First-principles data

Compound & Case & Functional & Remark & Result \\
\hline
aqueous-phase oxidation of Ga(OH)₂(H₂O)-AsH₂ (a model cluster for GaAs) with H₂O₂ at the Ga-As bond & without extra explicit H₂O, c(etchant) = 1 mol/L, stepwise oxidation route & ωB97M-V/C-PCM//B3LYP-D4 & this method missed its lab check; the change with temperature is unreliable; B3LYP-D4 and ωB97M-V disagree, so the saddle may be misplaced; probably too high, as this functional overestimates saddles with a long O-O bond; the metal has fewer neighbors than in many solids, so may react far more easily than its film; the metal may hold too few waters; ωB97M-V's barriers on metals are below measured ones & per-bond log10 TST rate (rate in s⁻¹) for 1 M etchant at T = 80 °C -6.8 \\
the aqueous cleavage of the Ge-O bond of Ge(OH)3-OGe(OH)3 (a cluster model of GeO2) by HF2⁻ with NH4⁺ & 3 further explicit waters, etchant at 1 mol/L, its parts already together, associative path & ωB97M-V/C-PCM//B3LYP-D4 & this method missed its lab check; the change with temperature is unreliable & log10 of the Eyring rate constant per bond (s⁻¹) at 80 °C and 1 M preassociated etchant 7.8 \\
the aqueous cleavage of the Si-Ge bond of SiH2(GeH3)-GeH3 (a cluster model of SiGe) by water (helped by NH3) & 3 further explicit waters, etchant at 1 mol/L, direct path with no adduct & ωB97M-V/C-PCM//B3LYP-D4 & this method missed its lab check; the change with temperature is unreliable; ωB97M-V's barriers for Ge and SiGe are far above those from measured etch rates & per-bond log10 TST rate (rate in s⁻¹) for 1 M etchant at T = 80 °C 0.0 \\
water-induced splitting of the Si–N linkage of Si(NH₂)(OH)₂-NH₂ (a molecular model of silicon nitride) in aqueous media & associative pathway in pure water, 3 extra explicit H2O & r2SCAN-D4/SMD//B3LYP-D4 & this method missed its lab check; the change with temperature is unreliable; ωB97M-V's Si-N barriers are far below those from measured etch rates & log10(k_Eyring/s⁻¹) per bond at 80 °C in pure water 5.1; log10(k_Eyring/s⁻¹) per bond at 160 °C in pure water 5.2 \\
acid hydrolysis of the Si–O bond in the SiO₂ cluster model Si(OH)₂F-OSiH₃ by aqueous H₃O⁺ & 4 extra explicit H2O, [etchant] = 1 M, associative pathway & ωB97M-V/C-PCM//B3LYP-D4 & this method missed its lab check; the change with temperature is unreliable; probably too high, as the hydronium must stay beside the bond & per-bond log10 TST rate (rate in s⁻¹) for 1 M etchant at T = 80 °C -1.9; per-bond log10 TST rate (rate in s⁻¹) for 1 M etchant at T = 160 °C -1.3 \\
phosphorus–oxygen bond rupture in a cluster model of P2O5–SiO2 glass, PO(OH)₂-OPO(OH)₂, on reaction with the OH⁻ anion in aqueous media & dissociative mechanism, 3 additional explicit waters, etchant concentration 1 mol/L & ωB97M-V/C-PCM//B3LYP-D4 & this method missed its lab check; the change with temperature is unreliable & per-bond log10 TST rate (rate in s⁻¹) for 1 M etchant at T = 80 °C -2.2 \\
aqueous cleavage of the Si-H bond of Si-H at a corner of a ten-atom cage cut from silicon and capped with H, as on a (111) face (a cluster model of silicon) by F⁻ & 3 extra explicit H2O, [etchant] = 1 M, associative pathway & r2SCAN-D4/SMD//B3LYP-D4 & this method missed its lab check; the change with temperature is unreliable & per-bond log10 TST rate (rate in s⁻¹) for 1 M etchant at T = 80 °C -8.0 \\
the aqueous cleavage of the Si-O bond of SiH2(OH)-OSiH3 (a cluster model of hydrogen silsesquioxane) by H3PO4 & 3 further explicit waters, etchant at 1 mol/L, associative path & PBE0-D3(BJ)/SMD//B3LYP-D4 & this method missed its lab check; the change with temperature is unreliable & per-bond log10 TST rate (rate in s⁻¹) for 1 M etchant at T = 80 °C 1.6; per-bond log10 TST rate (rate in s⁻¹) for 1 M etchant at T = 160 °C 1.8 \\
the aqueous cleavage of the Ge-Si bond of Ge(GeH3)2(OH)-SiH3 (a cluster model of SiGe) by F⁻ & 3 further explicit waters, etchant at 1 mol/L, direct path with no adduct & LC-ωPBE-D3(BJ)/SMD//B3LYP-D4 & this method missed its lab check; the change with temperature is unreliable; ωB97M-V's barriers for Ge and SiGe are far above those from measured etch rates & per-bond log10 TST rate (rate in s⁻¹) for 1 M etchant at T = 80 °C -11.8 \\
aqueous cleavage of the Si-O bond of Si(OH)3-OPO(OH)2 (a cluster model of phosphosilicate glass) by F⁻ & 3 extra explicit H2O, [etchant] = 1 M, associative pathway & r2SCAN-D4/SMD//B3LYP-D4 & this method missed its lab check; the change with temperature is unreliable & per-bond log10 TST rate (rate in s⁻¹) for 1 M etchant at T = 80 °C 8.3 \\
the aqueous cleavage of the Si-N bond of Si(OH)F2-NHSiH3 (a cluster model of silicon nitride) by H3PO4 & 3 further explicit waters, etchant at 1 mol/L, associative path & PBE0-D3(BJ)/SMD//B3LYP-D4 & this method missed its lab check; the change with temperature is unreliable; ωB97M-V's Si-N barriers are far below those from measured etch rates & per-bond log10 TST rate (rate in s⁻¹) for 1 M etchant at T = 80 °C 7.0; per-bond log10 TST rate (rate in s⁻¹) for 1 M etchant at T = 160 °C 5.9 \\
the aqueous cleavage of the Si-O bond of SiH-O at a corner of the cage Si4O6, whose other corners bear H (a cluster model of hydrogen silsesquioxane) by HF with H3O⁺ & 3 further explicit waters, etchant at 1 mol/L, its parts already together, associative path & PBE0-D3(BJ)/SMD//B3LYP-D4 & this method missed its lab check; the change with temperature is unreliable & log10 of the Eyring rate constant per bond (s⁻¹) at 80 °C and 1 M preassociated etchant 4.5 \\
aqueous cleavage of the Si-O bond of Si(OSi(OH)3)F2-OSi(OH)3 (a cluster model of SiO2) by OH⁻ & 3 extra explicit H2O, [etchant] = 1 M, associative pathway & r2SCAN-D4/SMD//B3LYP-D4 & this method missed its lab check; the change with temperature is unreliable & per-bond log10 TST rate (rate in s⁻¹) for 1 M etchant at T = 80 °C 5.8 \\
aqueous cleavage of the Hf-O bond of Hf(OH)3-OTi(OH)3 (a cluster model of doped or mixed HfO2) by F⁻ & explicit solvation by 3 further H2O, 1 mol dm⁻³ etchant, mechanism in which the metal first coordinates the new ligand & PBE0-D3(BJ)/SMD//B3LYP-D4 & this method missed its lab check; the change with temperature is unreliable; the metal has fewer neighbors than in many solids, so may react far more easily than its film; the metal may hold too few waters; ωB97M-V's barriers on metals are below measured ones; forms with a further bridge, which can be much lower, were left out & per-bond log10 TST rate (rate in s⁻¹) for 1 M etchant at T = 80 °C 4.6 \\
OH⁻ attack on GeH₂(SiH₃)–H (molecular model of SiGe) in water with rupture of the Ge–H bond & 3 additional explicit water molecules, 1 M etchant, direct pathway without adduct formation & DLPNO-CCSD(T)/CBS//B3LYP-D4 plus ωB97M-V/SMD solvation & this method missed its lab check; the change with temperature is unreliable; ωB97M-V's barriers for Ge and SiGe are far above those from measured etch rates & per-bond log10 TST rate (rate in s⁻¹) for 1 M etchant at T = 80 °C -8.1 \\
aqueous cleavage of the Si-O bond of Si(C3H7)(OH)2-OSiH3 (a cluster model of a low-k film or a silane's monolayer) by HF with H3O⁺ & microsolvated by 3 additional H2O, c(preassociated etchant) = 1 mol/L, associative path & ωB97M-V/C-PCM//B3LYP-D4 & this method missed its lab check; the change with temperature is unreliable & log10 of the Eyring rate constant per bond (s⁻¹) at 80 °C and 1 M preassociated etchant 1.6 \\
Ge–Si bond cleavage in GeH(GeH₃)(SiH₃)-SiH₃ (a cluster model of SiGe) by F⁻ in aqueous solution & 3 additional explicit water molecules, 1 M etchant, direct pathway without adduct formation & LC-ωPBE-D3(BJ)/SMD//B3LYP-D4 & this method missed its lab check; the change with temperature is unreliable; ωB97M-V's barriers for Ge and SiGe are far above those from measured etch rates & per-bond log10 TST rate (rate in s⁻¹) for 1 M etchant at T = 80 °C -17.3 \\
Si-O bond-breaking step in wet etching of Al silicate by aqueous HF plus H₃O⁺ (cluster model Si(OH)₃-OAl(OH)₂(H₂O)) & microsolvated by 3 additional H2O, c(preassociated etchant) = 1 mol/L, associative path & PBE0-D3(BJ)/SMD//B3LYP-D4 & this method missed its lab check; the change with temperature is unreliable; the metal has fewer neighbors than in many solids, so may react far more easily than its film; the metal may hold too few waters; forms with a further bridge, which can be much lower, were left out & log10 of the Eyring rate constant per bond (s⁻¹) at 80 °C and 1 M preassociated etchant 4.6 \\
cleavage of the Ge–Ge bond in the Ge cluster model GeH(OH)₂-GeH₃ by aqueous HF₂⁻ & 3 extra explicit H2O, [etchant] = 1 M, associative pathway & r2SCAN-D4/SMD//B3LYP-D4 & this method missed its lab check; the change with temperature is unreliable; ωB97M-V's barriers for Ge and SiGe are far above those from measured etch rates & per-bond log10 TST rate (rate in s⁻¹) for 1 M etchant at T = 80 °C -5.2 \\
NH₃ attack on a Sn(OH)₃-OSn(OH)₃ cluster representing SnO₂ with Sn–O bond rupture in aqueous medium & explicit solvation by 3 further H2O, 1 mol dm⁻³ etchant, mechanism in which the metal first coordinates the new ligand & r2SCAN-D4/SMD//B3LYP-D4 & this method missed its lab check; the change with temperature is unreliable; the metal has fewer neighbors than in many solids, so may react far more easily than its film; the metal may hold too few waters; ωB97M-V's barriers on metals are below measured ones; forms with a further bridge, which can be much lower, were left out & per-bond log10 TST rate (rate in s⁻¹) for 1 M etchant at T = 80 °C 4.1 \\
Si–N bond cleavage in Si(NH₂)₃-NHCH₃ (a cluster model of SiCN) by F⁻ in aqueous solution & 3 extra explicit H2O, [etchant] = 1 M, associative pathway & DLPNO-CCSD(T)/CBS//B3LYP-D4 plus ωB97M-V/SMD solvation & this method missed its lab check; the change with temperature is unreliable; ωB97M-V's Si-N barriers are far below those from measured etch rates & per-bond log10 TST rate (rate in s⁻¹) for 1 M etchant at T = 80 °C -0.8 \\
aqueous oxidation of the Si-Si bond of Si(OSiH3)3-SiH3 (a cluster model of silicon under its native oxide) by H2O2 & one-step oxidation, [etchant] = 1 M, 3 extra explicit H2O & PBE0-D3(BJ)/SMD//B3LYP-D4 & this method missed its lab check; the change with temperature is unreliable & per-bond log10 TST rate (rate in s⁻¹) for 1 M etchant at T = 80 °C -3.6 \\
aqueous oxidation of the Si-Si bond of SiH3-SiH3 (a cluster model of silicon) by H2O2 with NH3 & microsolvated by 3 additional waters, 1 M etchant with its components preassociated, oxidation via a stepwise route & PBE0-D3(BJ)/SMD//B3LYP-D4 & this method missed its lab check; the change with temperature is unreliable & log10 of the Eyring rate constant per bond (s⁻¹) at 80 °C and 1 M preassociated etchant 0.2 \\
HF attack on a Si(NH₂)₃-N(CH₃)SiH₃ cluster representing SiCN with Si–N bond rupture in aqueous medium & 3 extra explicit H2O, [etchant] = 1 M, associative pathway & r2SCAN-D4/SMD//B3LYP-D4 & this method missed its lab check; the change with temperature is unreliable; probably overstates the barrier, as another protonated group would leave first; ωB97M-V's Si-N barriers are far below those from measured etch rates & per-bond log10 TST rate (rate in s⁻¹) for 1 M etchant at T = 80 °C 6.9 \\
the aqueous oxidation of the Ge-Si bond of GeH2(OH)-SiH3 (a cluster model of SiGe) by peracetic acid & 3 further explicit waters, etchant at 1 mol/L, multistep oxidation & ωB97M-V/C-PCM//B3LYP-D4 & this method missed its lab check; the change with temperature is unreliable; ωB97M-V's barriers for Ge and SiGe are far above those from measured etch rates & per-bond log10 TST rate (rate in s⁻¹) for 1 M etchant at T = 80 °C -0.8 \\
the aqueous cleavage of the Al-O bond of Al(OH)2(H2O)-OAl(OH)2(H2O) (a cluster model of Al2O3) by H2SO4 & 3 further explicit waters, etchant at 1 mol/L, its parts already together, a path on which the metal first binds the new group & ωB97M-V/C-PCM//B3LYP-D4 & this method missed its lab check; the change with temperature is unreliable; the metal has fewer neighbors than in many solids, so may react far more easily than its film; the metal may hold too few waters; ωB97M-V's barriers on metals are below measured ones; forms with a further bridge, which can be much lower, were left out & log10 of the Eyring rate constant per bond (s⁻¹) at 80 °C and 1 M preassociated etchant 1.4; log10 of the Eyring rate constant per bond (s⁻¹) at 160 °C and 1 M preassociated etchant 3.2 \\
aqueous cleavage of the Si-Si bond of SiH2(OH)-SiH2BH3⁻ (a cluster model of boron-doped silicon) by water & microsolvated by 3 additional waters, in pure water, direct adduct-free channel & r2SCAN-D4/SMD//B3LYP-D4 & this method missed its lab check; the change with temperature is unreliable & log10(k_Eyring/s⁻¹) per bond at 80 °C in pure water -12.7; log10(k_Eyring/s⁻¹) per bond at 160 °C in pure water -9.8 \\
hydrolytic cleavage of Si–H by liquid water in the Si(GeH₃)₃–H cluster representing SiGe & associative pathway in pure water, 3 extra explicit H2O & ωB97M-V/C-PCM//B3LYP-D4 & this method missed its lab check; the change with temperature is unreliable & log10(k_Eyring/s⁻¹) per bond at 80 °C in pure water -11.0; log10(k_Eyring/s⁻¹) per bond at 160 °C in pure water -8.2 \\
Si-N cleavage reaction in the SiN_x wet etch by aqueous HF (model cluster Si(OH)₃-NH₂) & 3 extra explicit H2O, [etchant] = 1 M, associative pathway & LC-ωPBE-D3(BJ)/SMD//B3LYP-D4 & this method missed its lab check; the change with temperature is unreliable; ωB97M-V's Si-N barriers are far below those from measured etch rates & per-bond log10 TST rate (rate in s⁻¹) for 1 M etchant at T = 80 °C 9.5 \\
aqueous oxidation of the Si-Si bond of SiH2(OH)-SiH2PH2 (a cluster model of phosphorus-doped silicon) by peracetic acid & with 3 extra water molecules treated explicitly, 1 mol L⁻¹ etchant, oxidation via a multistep mechanism & r2SCAN-D4/SMD//B3LYP-D4 & this method missed its lab check; the change with temperature is unreliable & per-bond log10 TST rate (rate in s⁻¹) for 1 M etchant at T = 80 °C 2.4 \\
HF attack on a Si(NH₂)₃-CH₂SiH₃ cluster representing SiCN with Si–C bond rupture in aqueous medium & 3 extra explicit H2O, [etchant] = 1 M, associative pathway & r2SCAN-D4/SMD//B3LYP-D4 & this method missed its lab check; the change with temperature is unreliable; probably overstates the barrier, as another protonated group would leave first & per-bond log10 TST rate (rate in s⁻¹) for 1 M etchant at T = 80 °C -5.1 \\
aqueous cleavage of the Si-N bond of Si(OPO(OH)2)(OH)2-NHSiH3 (a cluster model of nitride in phosphoric acid) by OH⁻ & 3 extra explicit H2O, [etchant] = 1 M, associative pathway & ωB97M-V/C-PCM//B3LYP-D4 & this method missed its lab check; the change with temperature is unreliable; ωB97M-V's Si-N barriers are far below those from measured etch rates & per-bond log10 TST rate (rate in s⁻¹) for 1 M etchant at T = 80 °C 2.0 \\